| crystal | symmetry | functional | remark | result |
|---|---|---|---|---|
| rhombohedral ordered HTa0.5Nb0.5O3 | R3, no. 146 | DFT-LDA | - | mean electron effective mass 0.70 electron masses |
| cubic RuSrO3 | Pm-3m, no. 221 | GGA-PBEsol | not the ground state; doubtful: it includes the strain energy of another functional's geometry | energy relative to the C2/m structure 6.05 meV/atom |